First-principles data

compound, case, functional, ΔQ (+1/0) [amu^½ Å], ΔR_max between charge states +1 and 0 [Å]
cuprite Cu2O, "hydrogen interstitial, N↑ − N↓ equivalent to 0 μB at q = +1 and 1 μB at q = 0, higher-lying local minimum at q = 0", HISS, 12.25, 0.97